DFT results

Within GGA-PBEsol, BiPbRu (Fdd2) is found to have a N(E) within ~0.4 eV of EF of 0.718 states/eV per atom, a Hill-averaged shear modulus GH of 35.38 GPa, a modulus of elasticity (Hill average) of 93.14 GPa, an ω_max(Γ) of the simulation cell of 202.8 1/cm, a Poisson's ratio (Hill) of 0.316 and a longitudinal wave velocity of the polycrystalline aggregate of 3.307 km/s. A neutral Pd antisite on the Sr site (Pd_Sr) in BaMgPdSr (R3m) (calculated in a cell of 28 atoms) was studied in GGA-PBEsol, where its N(E) within ~0.4 eV of EF equals 0.700 states/eV per atom. Na substituting for Zr in AlB2-type ZrB2 (P6/mmm) (12.5% Na) was studied in HSE, where its N(E) within ~0.4 eV of EF equals 0.115 states/eV per atom. Cu6MgSc5 (Immm) was studied in GGA-PBEsol, where its N(E) within ~0.4 eV of EF equals 0.704 states/eV per atom. Within GGA-PBEsol, Sn2GeSi (Ama2) is found to have a N(E) within ~0.4 eV of EF of 0.159 states/eV per atom. Within r2SCAN+D3(BJ)-ATM, V substituting for Ti (site 1 of 2) in TiAl3 (I4/mmm) (12.5% V) is found to have a N(E) within ~0.4 eV of EF of 0.361 states/eV per atom. AgFe5NiPt3 (Pmm2) was studied in GGA-PBEsol, where its N(E) within ~0.4 eV of EF equals 0.773 states/eV per atom, its spin polarisation of the electronic states near the Fermi level equals -43.64 % and its max. atomic spin moment ms equals 2.860 μB. Fe replacing Co (Fe_Co) (next to 9 Co and 3 Ni) in Co3Ni (P-6m2) (dopant: Fe, 16.7%) was studied in r²SCAN, where its N(E) within ~0.4 eV of EF equals 0.748 states/eV per atom, its spin polarisation of the electronic states near the Fermi level equals -65.78 %, its total spin magnetic moment of the cell equals 12.61 μB and its max. atomic spin moment ms equals 2.700 μB.